Crystal	Symmetry	System	Functional	Remark	Result
RuSn3Pb5	Amm2	-	MACE-MPA-0 (machine-learned potential)	-	VRH shear modulus G 9.01 GPa; Young's modulus (Voigt–Reuss–Hill average) 25.34 GPa; Γ-point frequency of the computational cell's topmost phonon branch 136.8 cm^-1; Poisson's ratio (Voigt–Reuss–Hill average) 0.406; longitudinal acoustic velocity (polycrystalline average) 2.400 km s⁻¹; shear sound speed (polycrystalline) 0.955 km s⁻¹
RbInPo	Cmcm	(001) surface, 8.3 Å film	DFT-HSE06	doubtful: it includes the strain energy of another functional's geometry	surface formation energy 0.26 J/m^2
LaFeAl2O6	R3	F_O (site 1 of 2), 4.17% F	DFT-r2SCAN	not the ground state	net spin magnetization integrated over the cell 19 μ_B; maximum local spin moment 4.000 μ_B
CdC4N2H4Cl2(100) surface	C2/m	11.5 Å film	PET-OMat-S (machine-learned potential)	-	surface formation energy 0.05 J/m^2
Mg6In2N	P4/mmm	Ne_i^0, 36-atom cell, from the pure elements	PET-OMAD-S (machine-learned potential)	-	defect formation enthalpy ΔHf 2.39 eV
η2-AlCu	C2/m	Ga_Cu (site 2 of 3), 10% Ga	DFT-HSE06	-	D(E) averaged from about 0.4 eV below to about 0.4 eV above EF 0.196 states/eV per atom
fluorite-type RaF2(311) surface	-	9.5 Å film	r²SCAN+SOC	-	electron affinity χ 0.91 eV
CuZn2BSe4	C2	-	evGW0@r²SCAN	-	computed band gap 2.00 eV
BaSrZn2SiSn	P3m1	neutral Zn interstitial, 24-atom cell, from the pure elements	DFT-r2SCAN	-	defect formation enthalpy ΔHf 0.90 eV
InS	R-3m	sheet, 2 layers	PET-MAD-S 1.6+D3(BJ) (machine-learned potential)	-	energy of cleavage 0.32 J/m^2
La3AuAg3	Imm2	-	optPBE-vdW	-	D(E) averaged from about 0.2 eV below to about 0.2 eV above EF 0.965 states/eV per atom
Cs2TcBr6(110) surface	Fm-3m	14.8 Å film	MACE-MPA-0 (machine-learned potential)	-	surface formation energy 0.07 J/m^2